Simulation summary

La2Dy2Ge2O (I4/mmm) by PBEsol => cell volume per atom 24 A^3/atom
Ag5FCl4 (I4/mmm), +2.4% (001) biaxial strain by r2SCAN => cell volume per atom 22 A^3/atom